DFT results

Task: estimate the PBEsol (partly with r²SCAN force constants) + T-matrix and Boltzmann transport result for C substituting for O in corundum (Al2O3) (charge -1, 1 unpaired electron, no free-carrier scattering, 1e20 defects/cm³, averaged over directions) (remark: the same calculation in r2SCAN missed its lab check on dopants that give free carriers; the defect's scattering is probably a little low; leaves out scattering by the defect's spin or reorientation).
Answer: lattice thermal conductivity suppression (1 − κ_L/κ_L,0) at 300 K 6.8 % and defect-induced thermal resistivity at 300 K 2.0 m K/kW

Q: What does r²SCAN+rVV10//rev-vdW-DF2 give for the reaction CH2C* → CH2* + C* on Al/Ni-terminated NiAl(110) (remark: the same calculation in rev-vdW-DF2 missed its lab check)?
A: The activation energy from the adsorbed reactant is 1.67 eV.

Task: estimate the CCSD(T)//ωB97X-D3(BJ) result for the gas-phase DI channel e⁻ + IrO2(OH)2 → 2e⁻ + IrO(OH)2⁺ + O (remark: not checked against measurements; some of this molecule's thresholds have a large triples correction).
Answer: thermodynamic threshold energy at 0 K 12.40 eV

Q: What does r²SCAN+rVV10 give for a free-standing (001) film of 8 cation layers cut from monoclinic (P21/c) Hf0.5Zr0.5O2 (Hf and Zr in alternate planes, with 2 × (O replaced by 2 F) on each face per 27 Å² cell) (remark: not checked against measurements)?
A: The mean bond length of F bound to 1 cation (at the face with the higher vacuum level) is 1.89 Å, the mean Bader charge of F bound to 1 cation (at the face with the higher vacuum level) is -0.65 e, the mean cation–F bond length for 2-coordinate F on the higher-vacuum-level side is 2.09 Å, the average net Bader charge of F with 2 cation neighbors at the face with the higher E_vac is -0.74 e, the mean cation–O bond length for 3-coordinate O on the higher-vacuum-level side is 2.10 Å and the average net Bader charge of O with 3 cation neighbors at the face with the higher E_vac is -1.30 e.

Q: What does HSE06 on r²SCAN geometries give for an O atom (bonded to 2 In and 2 Zn; 3.80 Å from the defect) at an O vacancy (charge +2; the missing O was bonded to 2 Ga and 1 Zn; nearest metals Zn at 2.0 Å, Ga at 2.2 Å, Ga at 2.3 Å, Ga at 2.5 Å and Ga at 3.3 Å) in a-In–Ga–Zn–O with cation ratio In:Ga:Zn = 2:1:1 (remark: such values missed their lab check; a learned potential made the glass)?
A: The ¹⁷O C_Q is -0.97 MHz.

Task: estimate the PBEsol ΔSCF on r²SCAN+rVV10 geometries result for an N atom (bonded to O, and to Ir of the surface) of intact adsorbed NO on p(2×2)-O/Ir(111) (0.25 ML, fcc hollow) (coverage 0.98 per nm²) (remark: not checked against measurements).
Answer: ΔBE(N 1s) vs. N bonded to 3 H in gas-phase NH3, after adding the work function Φ of the adsorbate-free surface 1.07 eV

Q: What does r²SCAN give for an O atom (bonded to 1 In, 2 Ga and 1 Zn; 3.63 Å from the defect) at an O vacancy (charge 0; the missing O was bonded to 1 In, 1 Ga and 2 Zn; nearest metals Ga at 1.8 Å, In at 2.3 Å, Zn at 2.5 Å, Zn at 2.5 Å and Zn at 3.2 Å) in amorphous InGaZnO4 (remark: not checked against measurements; a learned potential made the glass; with the core hole its sign may differ)?
A: The initial-state oxygen 1s core-electron binding energy minus its mean value in the film without defects is 0.92 eV and the initial-state oxygen 1s core-electron binding energy minus that of the same atom without the defect is 0.25 eV.

Q: What does r²SCAN+rVV10 give for the etch step (*C)3SiH + O(g) → (*C)3Si• + OH(g) (O• taking H) on 4H-SiC(0001) slab whose top-layer Si atoms are each capped with a single H (0.98 nm² cell) (remark: not checked against measurements; on the hexagonally stacked one of this polytype's two terraces; other bonds change too)?
A: The reaction energy from separated reactants to separated products is -0.75 eV, the final-state energy relative to the separated reactants (products still adsorbed) is -2.22 eV and the energy required to desorb the volatile reaction product is 1.47 eV.

Q: What does scalar-relativistic r²SCAN give for an isolated neutral Ca–Br atom pair (lowest electronic state found, head-on collision, by centre-of-mass energy) (remark: not checked against measurements)?
A: The minimum internuclear distance at a collision energy of 1 eV is 1.876 Å, the minimum internuclear distance at a collision energy of 3 eV is 1.800 Å, the minimum internuclear distance at a collision energy of 10 eV is 1.625 Å, the minimum internuclear distance at a collision energy of 30 eV is 1.376 Å, the minimum internuclear distance at a collision energy of 100 eV is 1.058 Å and the minimum internuclear distance at a collision energy of 300 eV is 0.792 Å.

Task: estimate the detailed balance with unit sticking on r²SCAN+rVV10//rev-vdW-DF2 result for CH2NH adsorbed on the Mo (110) facet (remark: the same calculation in rev-vdW-DF2 missed its lab check on binding energies).
Answer: log₁₀ of the desorption rate coefficient in s⁻¹ at 200 °C -13.2, log₁₀ of the desorption rate coefficient in s⁻¹ at 300 °C -7.9 and log₁₀ of the desorption rate coefficient in s⁻¹ at 400 °C -4.1

Task: estimate the r²SCAN result for random bcc W0.917Re0.083 at a shear displacement of b/2 on the (110) plane (b = 1/2[1-11]) (without segregation) (remark: rough).
Answer: normal expansion of the fault 0.19 Å

Task: estimate the ωB97M-V//ωB97X-D3(BJ) result for gaseous BHMe⁻ (anion of: hydrido(methyl)boron).
Answer: 2S+1 (ground state) 1

Q: What does ωB97M-V//ωB97X-D3(BJ) give for the separation of Ag(O2CH)⁺ into Ag⁺ and O2CH fragments in vacuum (remark: not checked against measurements)?
A: The dissociation energy at 0 K is 1.20 eV.

Task: estimate the ωB97M-V/SMD//B3LYP-D4 result for the aqueous oxidation of the Si-Ge bond of SiH3-GeH3 (a cluster model of SiGe) by HO2⁻ (3 further explicit waters, etchant at 1 mol/L, multistep oxidation) (remark: this method missed its lab check; ωB97M-V's barriers for Ge and SiGe are far above those from measured etch rates).
Answer: gas-phase electronic contribution to the activation free energy at 25 °C -79.7 kJ mol⁻¹, solvation contribution to the Gibbs free energy of activation (implicit solvent, 25 °C) 77.1 kJ mol⁻¹, zero-point vibrational energy (ZPVE) contribution to the Gibbs energy of activation at 25 °C 3.9 kJ mol⁻¹, thermal enthalpy correction to ΔG‡ (excluding ZPE) at 25 °C 1.3 kJ mol⁻¹ and −TΔ‡S (25 °C) 45.9 kJ mol⁻¹

Q: What does PBEsol with a finer k-mesh on r²SCAN+rVV10 geometries give for an MFM capacitor at V = 0 (film: Pca21 Hf0.5Zr0.5O2 (001), both electrodes: Mo (110)) (8 cation planes thick, ordered alloy, bcc Mo strained to fit the film, abrupt single-domain model, polarization counted from cubic fluorite, with 1/2 O added and 1/2 H added for each outermost cation at its top interface) (remark: not checked against measurements)?
A: The energy asymmetry between the polar states, E(P_up) − E(P_down) is -0.05 J/m2.

Q: What does transition-state theory on rev-vdW-DF2//r²SCAN+rVV10 give for the reaction Ru(tmm)(CO)3 → C7H5O3Ru* + H* (by C-H scission; Ru(tmm)(CO)3 = tricarbonyl(trimethylenemethane)ruthenium) at a full inhibitor layer of C6H6 (bound by C6H6 → C6H6*; 2.5 per nm²) on bare ruthenium(0001) (1.57 nm² cell, gas at 10 Pa) (remark: not checked against measurements; an inhibitor lifts off the surface, over an unknown barrier; from a constrained structure, not a true saddle; includes a rearrangement of the surface; the inhibitors move aside, over an unknown barrier; the top may be a constrained point on the way into the layer; with estimated vibrations)?
A: The log10 of the net rate per site in s⁻¹ at 150 °C, for this reaction in the absence of competing ones is -11.8, the log10 of the net rate per site in s⁻¹ at 250 °C, for this reaction in the absence of competing ones is -9.9 and the log10 of the net rate per site in s⁻¹ at 350 °C, for this reaction in the absence of competing ones is -8.5.

Q: What does LC-ωPBE-D3(BJ)/SMD//B3LYP-D4 give for the aqueous oxidation of the Ge-Si bond of Ge(SiH3)2F-SiH3 (a cluster model of SiGe) by HO2⁻ (3 further explicit waters, etchant at 1 mol/L, multistep oxidation) (remark: this method missed its lab check; the change with temperature is unreliable; ωB97M-V's barriers for Ge and SiGe are far above those from measured etch rates)?
A: The per-bond log10 TST rate (rate in s⁻¹) for 1 M etchant at T = 80 °C is 1.7.

Q: What does LC-ωPBE-D3(BJ)/SMD//B3LYP-D4 give for the aqueous-phase germanium–silicon bond oxidation of Ge(OSiH3)3-SiH3 (a model cluster for SiGe covered by its native oxide) with H2O2 as the oxidant (3 further explicit waters, etchant at 1 mol/L, multistep oxidation) (remark: this method missed its lab check)?
A: The ΔG of the reactant complex vs. separated reactants (25 °C) is 28.1 kJ mol⁻¹, the IM1 Gibbs energy minus the sum of the isolated reactant Gibbs energies (bond unbroken, T = 25 °C) is 73.1 kJ mol⁻¹, the ΔG(isolated reactants → transition state 2) for cleavage of the Ge–Si bond at 25 °C is 94.9 kJ mol⁻¹, the G(INT2) − G(separated reactants) at 25 °C (bond cleaved, no new bond in its place) is 35.3 kJ mol⁻¹, the Gibbs energy of the third transition state relative to the separated reactants (Ge-O forms, O-O breaks and H transfer, 25 °C) is 98.6 kJ/mol and the Gibbs free energy of the product complex relative to the separated reactants at 25 °C is -410.8 kJ mol⁻¹.

Q: What does r²SCAN + one-dimensional multiphonon theory with HSE06 coupling give for As substituting for O in beta-Ga2O3 (C2/m, no. 12) (on the O site with 3 Ga neighbours at a mean 1.87 Å, net spin 1 μB at charge +2 and 0 μB at charge +1, in a metastable form at charge +2) (remark: one charge is never the lowest (negative U); the carrier changes its orbital on the way; the host also self-traps holes; from an extrapolated curve; the repulsion is overstated; such values missed their lab check badly, and real capture can be far faster)?
A: The hole capture cross section by direct multiphonon emission at 300 K for the defect in charge state +1 is 2.8e-20 cm².

Q: What does PBEsol on rescaled r²SCAN geometries (VASP) give for Te on As's site at the coherent twin boundary on (111) in GaAs (F-43m) (a rotation twin, charge +1) (remark: not checked against measurements; uncertain by about 0.005 eV from the potential step across the fault)?
A: The dopant segregation energy at the site closest to the fault plane, taken from the side of the polar fault with the lower dopant energy, negative values meaning segregation is favored is -0.033 eV.

Q: What does B2GP-PLYP-D3(BJ)//ωB97X-D3(BJ) give for gaseous Ru(Me-amd)2(CO)2 (name: dicarbonylbis(N,N'-dimethylacetamidinato)ruthenium) (remark: not checked against measurements)?
A: The vertical ionization potential is 7.25 eV, the ionization energy (adiabatic) is 6.98 eV, the adiabatic electron affinity is 0.29 eV and the vertical detachment energy (VDE) of the anion is 2.18 eV.

Task: estimate the r²SCAN result for wurtzite AlN doped with 8.33% Lu on the cation sites ((0001) film at -2% biaxial strain, one quasi-random Al44Lu4N48 cell) (remark: not checked against measurements).
Answer: open-circuit longitudinal sound velocity along the c axis 9.75 km s⁻¹

Q: What does binary-encounter-Bethe (BEB) theory on Hartree-Fock orbitals with an ωB97M-V threshold give for gaseous SiH3(dmp) (name: (3-dimethylaminopropyl)silane) (remark: not checked against measurements)?
A: The Maxwellian-averaged ionization rate coefficient at an electron temperature of 2 eV is 4.8e-16 m³/s, the Maxwellian-averaged ionization rate coefficient at an electron temperature of 3 eV is 3.7e-15 m³/s, the Maxwellian-averaged ionization rate coefficient at an electron temperature of 5 eV is 2.4e-14 m³/s and the Maxwellian-averaged ionization rate coefficient at an electron temperature of 10 eV is 1.3e-13 m³/s.

Q: What does a collision-limit estimate on ωB97M-V//PBE0-D3(BJ) give for the gas-phase reaction Nb(NtBu)(OiPr)3 → Nb(NtBu)(OiPr)2 + OiPr (remark: not checked against measurements)?
A: The log10(k∞,max/s⁻¹) at 200 °C is -28.1, the log10(k∞,max/s⁻¹) at 300 °C is -19.4 and the log10(k∞,max/s⁻¹) at 400 °C is -13.3.